Computed values

With DFT (r2SCAN), we obtain for Li2HfH4 (R-3m) a spin polarisation of the current, negative for the minority spin of 0.0 %.